Simulation summary

We ran hybrid DFT (HSE06) on interstitial H next to interstitial N in wurtzite GaN (P63mc) (charge +1, spin 1/2, about C1 symmetry, nucleus: Ga with 4 N at 1.89 to 1.97 Å, 2.74 Å from the atom with the most spin) and found that its nuclear quadrupole coupling constant (NQCC) of gallium-69 is 45.7 MHz, its asymmetry parameter η is 0.26, its spin-up minus spin-down electron count in the atom's Voronoi cell is 0.022 electrons, its s contribution to the site's PAW-sphere spin magnetisation is 0.005 electrons, its p-orbital spin population in the atom's PAW sphere is 0.021 electrons and its atomic d spin population ρd (PAW sphere) is 0.007 electrons.
We ran PBEsol on HSE06 geometries on Mg on Ga's site next to interstitial H in beta-Ga2O3 (C2/m) (charge +1, spin 1/2, on the Ga site with 6 O at a mean 2.00 Å, about C1 symmetry, nucleus: Ga with 6 O at 1.93 to 2.11 Å, 2.11 Å from the atom with the most spin) and found that its nuclear quadrupole coupling constant (NQCC) of gallium-69 is 15.4 MHz and its spin-up minus spin-down electron count in the atom's Voronoi cell is -0.005 electrons.
We ran r2SCAN on HSE06 geometries on an O_{i}-Ga_{Zn} pair in InGaZnO4 (P2/m) (Ga and Zn ordered in rows, charge 0, spin 1/2, about C1 symmetry, nucleus: Ga with 5 O at 1.81 to 2.18 Å, 1.81 Å from the atom with the most spin) (remark: this charge is never the stable one) and found that its nuclear quadrupole coupling constant (NQCC) of gallium-69 is -40.4 MHz and its spin-up minus spin-down electron count in the atom's Voronoi cell is -0.007 electrons.